Zr₃TiIn₃Se₈ (space group R3̄m), neutral In monovacancy (V_In), 30-atom cell
functional: MVS
density of states within about 0.4 eV of the Fermi level: 0.546 states/eV per atom

Ta₄CoSi (space group I422)
functional: HSE06
density of states within about 0.2 eV of the Fermi level: 0.709 states/eV per atom

Ta₃Mo₂Fe (space group P4/mmm), (110)-oriented surface, 8.9 Å film
functional: GGA-PBEsol
surface energy: 2.86 J/m2

K₄InBr₅ (space group I4/m)
functional: HSE06
theoretical widest gap near the Fermi level: 3.741 eV
theoretical gap between filled and empty levels: 3.741 eV